Calculations on (NO2)AsF6 (P-1) with r²SCAN+rVV10 yield a density of 3.25 g/cm³ and a cohesive energy of 3.58 eV/atom.

With r2SCAN, we obtain for gamma-CuTi (P4/nmm) an elongation of the equilibrium shape of 1, a flatness of the equilibrium shape of 1.01, a share of the equilibrium shape on its main form of face of 32 %, a mean surface energy of the equilibrium shape of 2.14 J/m², a formation energy of a 5 nm particle of 0.094 eV per atom and a sphericity of the equilibrium shape of 0.95.

With r2SCAN, we obtain for B₂N₄Sr₃ (Pm3̄m) a bulk modulus of 77 GPa.

With r²SCAN+rVV10, we obtain for CaLiMgN₃Si (C2/m) a volume of 11 Å³/atom.